Calculated properties

r²SCAN predicts that GePt2Sr2 (space group No. 15) has a maximum ρλ over the transport axes of 48.9 ×10⁻¹⁶ Ω m². r²SCAN predicts that Au2Mg5Y (space group No. 71) has an absorptive part of the interband relative permittivity at 0.5 eV of 50, an absorptive part of the interband relative permittivity at 0.75 eV of 57, an absorptive part of the interband relative permittivity at 1 eV of 34, an absorptive part of the interband relative permittivity at 1.25 eV of 27, an absorptive part of the interband relative permittivity at 1.5 eV of 19 and an absorptive part of the interband relative permittivity at 2 eV of 15. r²SCAN+rVV10 predicts that C15H8O7S (space group No. 2) has a volume of 9.8 Å³ per atom. r²SCAN+rVV10 gives Ba2Bi4PdRh3 (space group No. 115) a R at λ = 450 nm of 31 %, a R at λ = 550 nm of 42 %, a R at λ = 633 nm of 51 % and a R at λ = 650 nm of 52 %.